Calculated properties

Crystal  System  Method  Remark  Log10 of the net rate per site in s⁻¹, ignoring competing reactions (150 °C)  Log10 of the net rate per site in s⁻¹, ignoring competing reactions (250 °C)  Log10 of the net rate per site in s⁻¹, ignoring competing reactions (350 °C)
amorphous SiO2 film surface with an areal OH density of 4.1/nm²  reaction [C4H7O2]* + HfCp(NMe2)3 → NMe2* + [C4H7O2]Hf(C5H5)(NMe2)2 (HfCp(NMe2)3 = (cyclopentadienyl)tris(dimethylamido)hafnium) at a full inhibitor layer of butanoic acid (bound by nPrCOOH + OH* → C4H7O2* + H2O; 3.4 per nm²), 1.45 nm² cell, gas at 10 Pa  transition-state theory on optB88-vdW//r²SCAN+rVV10  not checked against measurements; from a constrained structure, not a true saddle; one patch of a glass that a learned potential made; the slab has a lower form; with estimated vibrations  -18.1  -15.6  -13.9
amorphous Si3N4 with 4.3 NH2 and 4.3 NH per nm²  reaction N-H* + HfCpCl3 → N-Hf(C5H5)Cl2* + HCl (HfCpCl3 = trichloro(cyclopentadienyl)hafnium) at a full inhibitor layer of acetic acid (bound by AcOH + NH2* → C2H3O2* + NH3; 4.3 per nm²), less one molecule per cell,, 1.16 nm² cell, gas at 10 Pa  transition-state theory on ωB97M-V//r²SCAN+rVV10  not checked against measurements; its edge-sharing tetrahedra may be unusually reactive; one patch of a glass that a learned potential made; the slab has a lower form; with estimated vibrations  -8.9  -4.8  -3.7
clean Ru(0001) surface  reaction Ru(tmm)(CO)3 → C7H5O3Ru* + H* (by C-H scission; Ru(tmm)(CO)3 = tricarbonyl(trimethylenemethane)ruthenium) at a full inhibitor layer of 1-hexyne (bound by BuCCH → C6H9* + ½ H2; 6.3 per nm²), less one molecule per cell,, 1.57 nm² cell, gas at 10 Pa  transition-state theory on r²SCAN+rVV10  not checked against measurements; assumes that the H is carried off; with estimated vibrations  -24.1  -19.8  -16.8
bare TiN(100) slab  reaction [C4H10O3P]* + Mo(PhEt)2 → [C4H10O3P]Mo(PhEt)* + PhEt (Mo(PhEt)2 = bis(ethylbenzene)molybdenum) at a full inhibitor layer of butylphosphonic acid (bound by BuPO3H2 → PC4H10O3* + ½ H2; 5.6 per nm²), 1.78 nm² cell, gas at 10 Pa  transition-state theory on optB88-vdW//r²SCAN+rVV10  not checked against measurements; from a constrained structure, not a true saddle; the final products' energy is unknown; with estimated vibrations  -96.7  -78.6  -66.3